Simulation summary

Within MACE-MPA-0 (machine-learned potential), an atomically thin sheet of ordered Sn0.5Ge0.5Te0.5Se1.5 (remark: doubtful: the cell and its end members may not have kept one structure) is found to have an energy of mixing from SnGeSe4 and SnGeTe4 as such sheets of -4.370 meV/atom. Within r²SCAN+D3(BJ), a sheet of Sn2Ge2Te5Se3 (remark: doubtful: it includes the strain energy of another functional's geometry) is found to have an energy of mixing from SnGeSe4 and SnGeTe4 as such sheets of 33.74 meV/atom.